## (110) GaNi2Sc3 surface (P4/mmm, No. 123), 11.2-Å-thick slab
r²SCAN+rVV10 results
surface energy per unit area: 1.59 J/m^2

## (101) CuCsF3 surface (P4/mbm, No. 127), 11.7-Å-thick slab
DFT (r2SCAN) results
remark: doubtful
surface energy per unit area: 0.37 J/m^2

## (100) V2GeO6 surface (C2/m, No. 12), 13.8-Å-thick slab
DFT (r2SCAN) results
surface energy per unit area: 0.52 J/m^2

## (110) CrKCs2Br6 surface (Fm-3m, No. 225), 15.7-Å-thick slab
hybrid DFT (HSE06) results
surface energy per unit area: 0.15 J/m^2

## (11-20) AuCs5As2 surface (R-3m, No. 166), 15.3-Å-thick slab
PET-OMat-S (machine-learned potential) results
surface energy per unit area: 0.16 J/m^2

## (11-20) AuYSi surface (P63mc, No. 186), 8.5-Å-thick slab
hybrid DFT (HSE06) results
remark: doubtful: it includes the strain energy of another functional's geometry
surface energy per unit area: 1.44 J/m^2

## (110) AlMnSi surface (I4mm, No. 107), 4.2-Å-thick slab
DFT (PBEsol) results
surface energy per unit area: 1.87 J/m^2

## (010) Ru6Nb5Ta surface (Immm, No. 71), 10.3-Å-thick slab
BEEF-vdW results
remark: doubtful: it includes the strain energy of another functional's geometry
surface energy per unit area: 2.70 J/m^2